{"compound": "La5ZnPb3", "space_group": "No. 193", "method": "DFT (PBEsol)", "elastic constant C33 [GPa]": 71.76, "elastic constant C44 [GPa]": 17.40, "Poisson's ratio (Hill average)": 0.316, "longitudinal speed of sound in a polycrystal [km/s]": 3.083, "transverse speed of sound in a polycrystal [km/s]": 1.598, "elastic Debye temperature [K]": 170.1}
{"compound": "nickel monoboride", "space_group": "No. 141", "system": "(110) surface plane, 4.1 Å thick film", "method": "TM", "remark": "doubtful: it includes the strain energy of another functional's geometry", "surface energy [J/m2]": 2.15}
{"compound": "BeCdSe2", "space_group": "I-42d", "method": "DFT-LDA", "electron effective mass [m_e]": 0.14}
{"compound": "W2AlInO8", "space_group": "No. 8", "method": "SOGGA", "formation energy [eV/atom]": -2.17}